Computed values

formula & system & method & remark & energy of mixing from SnSSe and GeSSe as such sheets [meV/atom] \\
\hline
ordered Sn0.5Ge0.5SSe & ultrathin sheet & PET-MAD-S 1.6 (machine-learned potential) & doubtful: the cell and its end members may not have kept one structure & 26.31 \\